Calculated properties

intermetallic Pt2Ag3 (R-3m) by r²SCAN => shear modulus 53.0 GPa, Young's modulus 144 GPa, Poisson ratio 0.35, density 14.7 g/cm³, hydrostatic bulk modulus 164 GPa, universal anisotropy index 1.6
intermetallic ZrNiAl3 (Pnma) by r²SCAN => elastic constant (C11) 223 GPa, elastic constant (C12) 78.7 GPa, elastic constant (C13) 77.4 GPa, elastic constant (C22) 222 GPa, elastic constant (C23) 83.4 GPa, elastic constant (C33) 215 GPa